Computed values

According to PBEsol on HSE06 geometries, C on O's site next to a vacancy of O in monoclinic HfO2 (space group P21/c) (charge -1, spin 1/2, on the O site with 4 Hf at a mean 2.20 Å and the O site with 3 Hf at a mean 2.08 Å, about C1 symmetry, nucleus: Hf with 5 O at 2.09 to 2.20 Å and 1 C at 2.11 Å, 4.1 Å from the atom with the most spin) (remark: hardly checked against measurements for such a metal; the orbital term is left out, and may be large; the isotropic part lacks core polarization) has an isotropic ¹⁷⁷Hf hyperfine coupling a of 36.8 MHz and an axial ¹⁷⁷Hf hyperfine coupling b (A∥ = a + 2b) of 4.73 MHz.
At the HSE level, a vacancy of Hf in HfSiO4 (space group I41/amd) (charge -3, spin 1/2, about Cs symmetry, nucleus: Hf with 8 O at 2.11 to 2.26 Å, 4.56 Å from the atom with the most spin) (remark: this charge is never the stable one; the isotropic part lacks core polarization) shows an isotropic ¹⁷⁷Hf hyperfine coupling a of -1.48 MHz and an axial ¹⁷⁷Hf hyperfine coupling b (A∥ = a + 2b) of -0.06 MHz.